{"compound": "rhombohedral NbV2MoS6", "space_group": "R3", "method": "DFT-PBEsol", "a-axis length [Å]": 5.654, "lattice parameter c [Å]": 17.41, "density ρ [g/cm3]": 4.995, "mean nearest-neighbor separation [Å]": 2.356, "shortest center-to-vertex distance in the Nb coordination polyhedron [Å]": 2.408, "maximum first-shell bond length around niobium [Å]": 2.467}
{"compound": "monoclinic SnWS2Se2", "space_group": "Cm", "method": "DFT (LDA)", "remark": "doubtful: it includes the strain energy of another functional's geometry", "ΔE_f [eV atom⁻¹]": -0.37}